Simulation summary

We ran PET-OMat-S (machine-learned potential) on PdNiGa2 [P4/mmm, No. 123] and found that its ΔE_f is -0.44 eV/atom.
We ran PBEsol+SOC on LuPd2Si2 [I4/mmm] (remark: doubtful: it includes the strain energy of another functional's geometry) and found that its ΔE_f is -0.93 eV/atom.
We ran BLYP on MgCdZn2Se2S2 [C2, No. 5] and found that its ΔE_f is -1.04 eV/atom.
We ran r2SCAN+rVV10 on Zr3Te2Se [R32, No. 155] and found that its ΔE_f is -1.21 eV/atom.
We ran DFT-PBEsol on TiNbC [R3m, No. 160] and found that its ΔE_f is -0.61 eV/atom.
We ran DFT (LDA) on RbAg2H2F [I4/mmm, No. 139] (remark: doubtful: it includes the strain energy of another functional's geometry) and found that its ΔE_f is -0.48 eV/atom.
When In7P6Sb [R3m] is calculated with DFT-HSE06, the ΔE_f is -0.29 eV/atom.
When B2 PtAl [Pm-3m] is calculated with MS1, the ΔE_f is -1.06 eV/atom. Experimentally, PtAl (P213) has a formation enthalpy of -47.95 kcal/mol (298 K).
We ran DFT-HSE06 on CuZn2BS4 [I-4, No. 82] and found that its ΔE_f is -0.69 eV/atom.
We ran DFT-PBEsol on Pb2SiGe5 [Cm] and found that its ΔE_f is 0.22 eV/atom.
When NaSrSb [F-43m, No. 216] is calculated with PET-OMAD-S (machine-learned potential), the ΔE_f is -0.78 eV/atom.
When Zr8CuRuRh2 [I4/mmm] is calculated with DFT (LDA), the ΔE_f is -0.42 eV/atom.